DFT results

| formula | symmetry | case | method | remark | result |
|---|---|---|---|---|---|
| Mo3S3I | R-3 | neutral Mo vacancy, 28-atom cell | r²SCAN | - | average outward movement of the atoms coordinating the defect site -0.036 Å; largest atomic shift in the host crystal 0.256 Å |
| tetragonal CePdGa₆ | P4/mmm, No. 123 | neutral Ce-on-Ga antisite defect (Ce_Ga) (next to 5 Ga), 32-atom cell | PBEsol | - | average outward movement of the atoms coordinating the defect site 0.312 Å; largest atomic shift in the host crystal 0.793 Å |
| trigonal MgCd₇Se₄Te₄ | P3m1, No. 156 | neutral Se-on-Te antisite defect (Se_Te) (site 1 of 4), 48-atom cell | r²SCAN | - | average outward movement of the atoms coordinating the defect site -0.139 Å; largest atomic shift in the host crystal 0.164 Å |
| tetragonal AgCuZn₂ | I4̄m2, No. 119 | neutral Cu-on-Ag antisite defect (Cu_Ag), 36-atom cell | r²SCAN | - | average outward movement of the atoms coordinating the defect site -0.062 Å; largest atomic shift in the host crystal 0.089 Å |
| monoclinic Nb₅SiAs₂ | C2/c, No. 15 | neutral Si monovacancy (V_Si), 32-atom cell | r²SCAN | - | average outward movement of the atoms coordinating the defect site -0.039 Å; largest atomic shift in the host crystal 0.054 Å |
| Pt5S5Se3Te2 | P3m1 | neutral Se-on-Te antisite (site 2 of 2), 45-atom cell | r²SCAN+D3(BJ) | doubtful: the result may have an error that comes from the set-up or the analysis | average outward movement of the atoms coordinating the defect site -0.057 Å |
| TaNi9Si2 | P4/mmm | neutral Si-on-Ni antisite (site 3 of 4), 48-atom cell | r²SCAN | - | average outward movement of the atoms coordinating the defect site -0.003 Å; largest atomic shift in the host crystal 0.118 Å |
| RbCuCl3 | C2/c | neutral Rb vacancy, 40-atom cell | r²SCAN | - | average outward movement of the atoms coordinating the defect site 0.035 Å; largest atomic shift in the host crystal 0.348 Å |
| MgSc6HfN8 | C2/m | neutral N vacancy (next to 2 Hf and 4 Sc), 48-atom cell | r²SCAN | - | average outward movement of the atoms coordinating the defect site 0.078 Å; largest atomic shift in the host crystal 0.118 Å |
| hexagonal CaPd₄Al₆ | P6̄m2, No. 187 | neutral Pd monovacancy (V_Pd) (9-fold site), 33-atom cell | r²SCAN | - | average outward movement of the atoms coordinating the defect site -0.067 Å; largest atomic shift in the host crystal 0.114 Å |
| tetragonal Cu₂CrSe₄ | I4̄2m, No. 121 | neutral Cr-on-Cu antisite defect (Cr_Cu), 35-atom cell | r²SCAN+rVV10 | - | average outward movement of the atoms coordinating the defect site 0.034 Å; largest atomic shift in the host crystal 0.118 Å |
| tetragonal KCr₄O₈ | I4/m, No. 87 | neutral Cr monovacancy (V_Cr), 26-atom cell | r²SCAN | - | average outward movement of the atoms coordinating the defect site 0.181 Å; largest atomic shift in the host crystal 0.306 Å |
| rhombohedral Mg₂HfSnO₆ | R3, No. 146 | neutral Sn monovacancy (V_Sn), 40-atom cell | r²SCAN | - | average outward movement of the atoms coordinating the defect site 0.220 Å; largest atomic shift in the host crystal 0.290 Å |
| monoclinic Co₂PtCu₁₂Al | C2/m, No. 12 | neutral Pt-on-Co antisite defect (Pt_Co), 32-atom cell | PBEsol | - | average outward movement of the atoms coordinating the defect site 0.049 Å; largest atomic shift in the host crystal 0.062 Å |
| monoclinic Mg₄SnSiO₈ | C2/m, No. 12 | neutral O monovacancy (V_O) (next to 3 Mg and 1 Si), 28-atom cell | HSE06 | - | average outward movement of the atoms coordinating the defect site 0.000 Å; largest atomic shift in the host crystal 0.063 Å |
| tetragonal Rb₂TeBr₄I₂ | I4/m, No. 87 | neutral I monovacancy (V_I), 36-atom cell | r²SCAN | - | average outward movement of the atoms coordinating the defect site -0.215 Å; largest atomic shift in the host crystal 0.215 Å |
| Pb3SnS3Se | R3m | neutral S-on-Se antisite, 32-atom cell | r²SCAN | - | average outward movement of the atoms coordinating the defect site -0.049 Å |
| tetragonal Rb₂PdI₂Br₄ | I4/mmm, No. 139 | neutral Br monovacancy (V_Br), 36-atom cell | r²SCAN | - | average outward movement of the atoms coordinating the defect site 0.088 Å; largest atomic shift in the host crystal 0.781 Å |
| rhombohedral CdCoC₂O₆ | R3̄, No. 148 | neutral Co monovacancy (V_Co), 40-atom cell | PBEsol | - | average outward movement of the atoms coordinating the defect site 0.198 Å; largest atomic shift in the host crystal 0.338 Å |
| rhombohedral Sn₄BiTe₅ | R3̄m, No. 166 | neutral Sn monovacancy (V_Sn) (site 1 of 2), 30-atom cell | r²SCAN | - | average outward movement of the atoms coordinating the defect site 0.022 Å; largest atomic shift in the host crystal 0.156 Å |
| In5Ga2P4As3 | Cm | neutral P vacancy (site 4 of 4), 42-atom cell | r²SCAN | - | average outward movement of the atoms coordinating the defect site -0.047 Å; largest atomic shift in the host crystal 0.713 Å |
| tetragonal CoPt₉Ni₂ | P4/mmm, No. 123 | neutral Pt-on-Ni antisite defect (Pt_Ni), 48-atom cell | PBEsol | - | average outward movement of the atoms coordinating the defect site 0.038 Å; largest atomic shift in the host crystal 0.040 Å |
| rhombohedral MgZn₆Se₇ | R3m, No. 160 | neutral Se monovacancy (V_Se) (site 2 of 7), 42-atom cell | r²SCAN | - | average outward movement of the atoms coordinating the defect site -0.098 Å; largest atomic shift in the host crystal 0.881 Å |
| monoclinic Mo₄S₇Te | Cm, No. 8 | neutral Mo monovacancy (V_Mo) (site 2 of 4), 24-atom cell | r²SCAN+D3(BJ) | - | average outward movement of the atoms coordinating the defect site 0.044 Å; largest atomic shift in the host crystal 0.737 Å |